DFT results

At the rVV10 level, ordered SnSe1.75S0.25 (P3m1) shows a formation enthalpy of -0.32 eV/atom.